Simulation summary

1. alpha-BiB3O6 (space group C2), -2.4% uniaxial strain along [001]: GGA-PBE (remark: doubtful: it relaxed to a cell whose proportions differ from the given one's by over 8%) theoretical minimum direct energy gap 4.315 eV